Zn4TeS3 [Pmn21] / HSEsol / net spin moment: 0.0 μB per atom